Task: estimate the r²SCAN result for La2S2Te [Immm, #71].
Answer: formation energy -2.29 eV per atom

Task: estimate the r2SCAN+SOC result for BaAuInGe2 [I4mm, #107].
Answer: formation energy -0.50 eV per atom